DFT results

Compound; Case; Method; Remark; Result
(3-aminopropyl)triethoxysilane adsorbed on amorphous SiO2 with 2.1 OSiMe3 and 2.1 OH per nm²; coverage 0.69 per nm², intact; ωB97M-V//r2SCAN+rVV10; "not checked against measurements; distant slab atoms move, so it may depend on the cell's size; one small patch, and a learned potential made the glass; the surface is metastable, as it has a lower form"; E_ads (negative for stable adsorption) -1.34 eV
Si_2O≡Si dangling bond near the interface in Si(001)/SiO₂/HfO₂; 0.5 Å into the Si from interface 4, the lower (001) face of Si against SiO2, total charge 0, reaction: Si-H + NH3 → Si-NH2 + H2; r2SCAN+rVV10 + transition-state theory with a kT/h prefactor; "one path at one site in one model; not checked against measurements"; "log10(k_forward [s⁻¹]), ZPE included, at 125 °C -19.0; log10(k_forward [s⁻¹]), ZPE included, at 400 °C -5.8"